{"compound": "Al3PSb2", "space_group": "Pm", "method": "AM05", "theoretical widest gap near the Fermi level [eV]": 0.682, "theoretical gap between filled and empty levels [eV]": 0.682}
{"compound": "orthorhombic Ag2GeMgS4", "space_group": "Pmn21", "system": "Pb_Ag, doped with 12.5% lead", "method": "HSE", "theoretical widest gap near the Fermi level [eV]": 1.684, "theoretical gap between filled and empty levels [eV]": 0.000}
{"compound": "tetragonal La2NbO5", "space_group": "I4/m", "system": "F_O (next to 4 La), substituted fraction x = 1/20", "method": "GGA-PBEsol", "theoretical widest gap near the Fermi level [eV]": 0.970, "theoretical gap between filled and empty levels [eV]": 0.000}
{"compound": "orthorhombic Cd3MgS2Se2", "space_group": "Fmm2", "system": "Cl_S, substituted fraction x = 1/8", "method": "SOGGA", "theoretical widest gap near the Fermi level [eV]": 1.093, "theoretical gap between filled and empty levels [eV]": 0.000}
{"compound": "SrHOI", "space_group": "P63mc", "system": "neutral O interstitial, 32-atom cell", "method": "r2SCAN+rVV10", "theoretical widest gap near the Fermi level [eV]": 2.710, "theoretical gap between filled and empty levels [eV]": 2.710}
{"compound": "chalcopyrite AlCuSe2", "space_group": "I-42d", "system": "Ni_Cu, doped with 25% nickel", "observed": "undoped AlCuSe2 (chalcopyrite, I-42d): band gap = 2.67 eV", "method": "evGW@r2SCAN", "theoretical widest gap near the Fermi level [eV]": 0.981, "theoretical gap between filled and empty levels [eV]": 0.981}
{"compound": "trigonal Mn2O6Ti", "space_group": "P-31m", "system": "V_O[0], 27-atom host supercell", "method": "HSE", "remark": "not the ground state", "theoretical widest gap near the Fermi level [eV]": 2.077, "theoretical gap between filled and empty levels [eV]": 2.077, "net spin moment of the cell [μB]": 20, "largest spin moment on one atom [μB]": 3.637}
{"compound": "tetragonal CdS2Te2Zn3", "space_group": "P-4m2", "method": "r²SCAN", "theoretical widest gap near the Fermi level [eV]": 1.388, "theoretical gap between filled and empty levels [eV]": 1.388}